First-principles data

With r2SCAN+rVV10, we obtain for the band of the bend of OH bonded to two Al (the 3rd highest in wavenumber of 4 such; 2 modes per cell) at the reacting site after the step O-H* + Hf(MeCp)2Me(OMe) → O-Hf(MeCp)2(OMe)* + CH4 on hydroxylated α-Al2O3(0001) slab bearing 15.3 bridging OH per square nanometer of surface (cell covering 1.4 square nanometres) (remark: such values missed their lab check in r2SCAN+rVV10; the product may have lower forms; less sure, as it couples to atoms that were held) an intensity-weighted average harmonic wavenumber of 681 cm⁻¹.
Calculations on a 5-layer stack of WS2 in AbA CaC BcB CbC BcB stacking (atomic planes listed from the bottom, A/B/C for anions and a/b/c for cations) with rev-vdW-DF2 with spin-orbit coupling (remark: not checked against measurements) yield a VBM at Γ relative to the vacuum level above of -5.324 eV, a VBM weight on layer 1 from the bottom of 16 %, a VBM weight on layer 2 from the bottom of 42 %, a VBM weight on layer 3 from the bottom of 29 %, a VBM weight on layer 4 from the bottom of 11 % and a VBM weight on layer 5 from the bottom of 2 %.
With transition-state theory on ωB97M-V//r2SCAN+rVV10, we obtain for H2O adsorbed on a full inhibitor layer of (dimethylamino)trimethylsilane (bound by SiMe3(NMe2) + H* → SiC3H9* + C2H7N; 2.5 per nm²) on a-HfO2 (6.7 OH/nm²) (in-plane cell area 1.19 nm², pressure of the gas 10 Pa) (remark: r2SCAN+rVV10 missed its lab check on layers' densities and losses; one patch of a glass that a learned potential made) a log10(equilibrium coverage) of the molecularly adsorbed species at 250 °C, as a fraction of sites and with reactions neglected of -3.0.
Calculations on tungsten at the Σ9 (114)[1-10] symmetric tilt grain boundary in bcc molybdenum (substitutional at a Mo site 2.6 Å from the GB plane, one solute per 0.84 nm²) with r²SCAN (remark: this method missed its lab check) yield a solute binding energy relative to a substitutional site in bulk Mo, negative if bound of 0.02 eV.